When SnGeSi4N8 (space group Pm) (-3% biaxial strain in the (001) plane) is calculated with GFN1-xTB (tight binding), the strain energy per atom is 20.25 meV atom⁻¹ and the avg. in-plane stress (+ = tension) is -9.492 GPa.